Simulation summary

At the LDA level, Si₂Te₃S (C2) shows a mixing enthalpy with respect to I4̄2d SiS₂ and I4̄2d SiTe₂ of 21.91 meV per atom. At the HISS level, PdCu₂Ti (P4/mmm) shows a theoretical band gap E_g of 0.00 eV. At the HSE level, InCd₂AgS₄ (I4̄2m) (-4.5% biaxial strain in the (001) plane) shows a theoretical smallest direct gap of 1.724 eV, a strain energy of 16.93 meV per atom and an average in-plane stress (σ_xx + σ_yy)/2 (tensile > 0) of -2.467 GPa. According to MACE-MPA-0 (machine-learned potential), Be₂BaSb₂ (I4/mmm) has an average volume per atom of 24.5 Å3/atom.